CuGaBr₄ in C2/m | LDA | compression modulus: 35 GPa